First-principles data

Compound	Symmetry	Theory	Result
LaPd4Sb12	#204	DFT-r2SCAN	computed band gap 0.00 eV
FeSc3O6	#8	DFT-r2SCAN	mass per unit volume 3.88 g/cc; ΔE vs. competing phases 91 meV atom⁻¹; E_coh per atom 6.60 eV/atom